Computed values

Sn$_{5}$Ge$_{4}$Si$_{3}$ (Cm, no. 8), Tl-on-Sn substitution (TlSn) (next to 1 Ge and 3 Sn), 1 out of 15 by SG4 (remark: doubtful: it includes the strain energy of another functional's geometry) => energy of substitution 0.68 eV
AlCd$_{2}$AgS$_{4}$ (I$\bar{4}$2m, no. 121), Sn-on-Al substitution (SnAl), 1 out of 4 by HSE06 hybrid DFT (remark: doubtful: it includes the strain energy of another functional's geometry) => energy of substitution 3.25 eV
Ga4Al2N3P3 (P2), Si substituting for P (next to 4 Ga), 1 in 6 by DFT-LDA (remark: doubtful: it includes the strain energy of another functional's geometry) => energy of substitution 1.97 eV
Ti$_{3}$Pb$_{2}$O$_{8}$ (P$\bar{1}$, no. 2), Ga-on-Pb substitution (GaPb), 1 out of 4 by PET-OMat-S (machine-learned potential) => energy of substitution 0.16 eV